Simulation summary

hydroxylated cubic bixbyite In2O3(111) with 3.4 bridging OH groups per nm², reaction OH* + tBuOH → OtBu* + H2O (surface group's replacement), periodic surface cell, 1.78 nm² | r2SCAN+rVV10 (remark: not checked against measurements; the barrier may be largely the molecule's release from another site; the product isn't quite the equation's) | activation barrier (from the adsorbed state) 0.30 eV | transition-state energy (relative to the separated reactants) -1.05 eV | reverse barrier (from the adsorbed products) 0.00 eV | overall barrier (largest rise from any state to a later one, desorption included) 1.02 eV
In-Zn-O in the amorphous phase (In:Zn at. ratio 1:3), O atom (bonded to 4 Zn; 2.61 Å from the defect) at an O vacancy with one H 2.4 Å away (charge -1; as H on metal; the missing O was bonded to 1 In and 3 Zn; the metals nearest to the vacant site are In at 1.7 Å, Zn at 1.8 Å, Zn at 2.0 Å, Zn at 2.3 Å and In at 3.3 Å) | r²SCAN (remark: not checked against measurements; a learned potential made the glass; it may ionize in a larger cell; metals trap two of the electrons, and in HSE06 such forms are almost never as stable as charge +1; without the cell's charged background, about 0.2 eV higher per unit of positive charge; with the core hole its sign may differ) | initial-state O 1s binding-energy shift (relative to its element's mean in the defect-free film) -0.08 eV | initial-state O 1s binding-energy shift (relative to the same atom without the defect) -0.16 eV